DFT results

According to PBEsol, an I substitutional on Se in Y$_{8}$SiSe$_{3}$S$_{4}$ (space group R-3m) (substituted fraction x = 1/6) has a density of electronic states g(E) within roughly 0.4 eV on either side of the Fermi level of 0.373 states/eV per atom.

At the r2SCAN+D3(BJ) level, Nb substituting for Ta (site 1 of 3) in Ti5Ta5W2 (space group C2/m) (1 in 15) shows a density of electronic states g(E) within roughly 0.4 eV on either side of the Fermi level of 1.256 states/eV per atom.

According to HSE06, In$_{2}$AlTe$_{4}$ (space group I-42m) (remark: doubtful: it relaxed to a cell whose proportions differ from the given one's by over 8%) has a density of electronic states g(E) within roughly 0.4 eV on either side of the Fermi level of 0.300 states/eV per atom.

At the LDA level, Ag2Cu7Al3 (space group Imm2) shows a density of electronic states g(E) within roughly 0.4 eV on either side of the Fermi level of 0.277 states/eV per atom.